First-principles data

Ti(CH3NCH2)* → Ti* + CH3NCH2* step on silicon/titanium-terminated Ti5Si3(0001) by RPBE//rev-vdW-DF2 (remark: its magnetic state may differ from rev-vdW-DF2's) => intrinsic activation energy of the surface step, from the adsorbed reactant 0.72 eV
CH3CO* fragmentation step giving CH3* + CO* on an Rh(211) slab by RPBE//rev-vdW-DF2 => intrinsic activation energy of the surface step, from the adsorbed reactant 0.85 eV
loss of one H atom from adsorbed CHNH2 to the surface, forming CNH2* and H*, on Al-terminated CuAl2(001) (θ phase) by RPBE//rev-vdW-DF2 => intrinsic activation energy of the surface step, from the adsorbed reactant 1.66 eV
Ti(NH)Br3(ads) → Ti(NH)Br2(ads) + Br(ads) on TiN(100) with mixed N/Ti termination by optB88-vdW//rev-vdW-DF2 (remark: the same calculation in rev-vdW-DF2 missed its lab check) => intrinsic activation energy of the surface step, from the adsorbed reactant 0.63 eV
*RuO4 → *RuO3 + *O on Ru(10-15) predosed with oxygen to 8.9 atoms nm⁻², 1.35 nm² cell by RPBE//rev-vdW-DF2 (remark: the layer rearranges into a higher form than its reference, and a lower one may exist; the barrier may be too high, as the path starts above the reactants' lowest state; the search may have missed a lower arrangement of the layer; the saddle is mainly another motion than the bond's breaking) => intrinsic activation energy of the surface step, from the adsorbed reactant 0.48 eV
splitting of surface-bound NbBr into adsorbed niobium and bromine atoms on Si-terminated NbSi2(10-12) by r²SCAN+rVV10//rev-vdW-DF2 (remark: the same calculation in rev-vdW-DF2 missed its lab check) => intrinsic activation energy of the surface step, from the adsorbed reactant 1.09 eV
the reaction SiCl2N(CH3)2* → N(CH3)2* + SiCl2* on Si-terminated CoSi2(111) by rev-vdW-DF2 (remark: this method missed its lab check) => intrinsic activation energy of the surface step, from the adsorbed reactant 0.78 eV
the reaction CH3O* → CH3* + O* on Si-terminated Mo3Si(110) by r²SCAN+rVV10//rev-vdW-DF2 (remark: the same calculation in rev-vdW-DF2 missed its lab check) => intrinsic activation energy of the surface step, from the adsorbed reactant 1.76 eV
Al/Ni-terminated NiAl(110): AlH(N(CH3)2)* -> AlH* + N(CH3)2* by rev-vdW-DF2 (remark: this method missed its lab check) => intrinsic activation energy of the surface step, from the adsorbed reactant 1.01 eV
dissociation of adsorbed CH3N(CH3)CH2C(CH3)(O)O into adsorbed CH3N(CH2)CH2C(CH3)(O)O and H on Cu(111) by r²SCAN+rVV10//rev-vdW-DF2 (remark: the same calculation in rev-vdW-DF2 missed its lab check) => intrinsic activation energy of the surface step, from the adsorbed reactant 0.96 eV
dissociation of adsorbed (CH3)3CNH into adsorbed (CH3)3CN and H on Mo(111) by rev-vdW-DF2 (remark: this method missed its lab check) => intrinsic activation energy of the surface step, from the adsorbed reactant 0.95 eV
reaction Ni(CO)* → Ni* + CO* on Ni-terminated δ-Ni2Si(100) (axes b < a < c) by optB88-vdW//rev-vdW-DF2 (remark: the same calculation in rev-vdW-DF2 missed its lab check) => intrinsic activation energy of the surface step, from the adsorbed reactant 0.52 eV
dissociation of adsorbed Ti(C2H4)Cl3 into adsorbed TiCl3 and C2H4 on the Al-terminated Al3Ti(110) surface by RPBE//rev-vdW-DF2 => intrinsic activation energy of the surface step, from the adsorbed reactant 0.52 eV
reaction Ta((CH3)3CN)(N(CH3)2)3* → Ta((CH3)3CN)(N(CH3)2)2* + N(CH3)2* on N-terminated ε-TaN(10-11) by r²SCAN+rVV10//rev-vdW-DF2 (remark: the same calculation in rev-vdW-DF2 missed its lab check) => intrinsic activation energy of the surface step, from the adsorbed reactant 0.08 eV, transition-state energy referenced to the vapour-phase reactant -4.51 eV
surface reaction CH3F(ads) → CH3(ads) + F(ads) on the Mo/N-terminated (001) plane of β-Mo2N by optB88-vdW//rev-vdW-DF2 (remark: the same calculation in rev-vdW-DF2 missed its lab check) => intrinsic activation energy of the surface step, from the adsorbed reactant 0.73 eV, transition-state energy referenced to the vapour-phase reactant 0.19 eV
elementary step SiF3* + * → SiF2* + F* on NiSi2(111) with Si termination by r²SCAN+rVV10//rev-vdW-DF2 (remark: the same calculation in rev-vdW-DF2 missed its lab check) => intrinsic activation energy of the surface step, from the adsorbed reactant 1.07 eV